| compound | space group | system | method | remark | result |
|---|---|---|---|---|---|
| PZT 50/50 (Pb2ZrTiO6) | R3m | C_Pb, on the 3a site with 9 O neighbours at a mean 2.77 Å | G0W0 from r²SCAN + r²SCAN relaxation energies | an unsure finite-size correction; the host's gap is unsure; not converged with the cell's size; not checked against measurements | (3-/4-) defect level above the top of the valence band 3.04 eV |
| cobalt atom replacing molybdenum in a free-standing 2H-MoS2 monolayer | - | - | r²SCAN+rVV10 + SOC | such values missed their lab check | (2+/+) defect level above the top of the valence band -0.64 eV; (2+/+) defect level below the bottom of the conduction band 2.37 eV; (+2/+1) charge transition level relative to the vacuum level -6.76 eV; (+/0) defect level above the top of the valence band 0.23 eV; (+/0) defect level below the bottom of the conduction band 1.50 eV; (+1/0) charge transition level relative to the vacuum level -5.90 eV |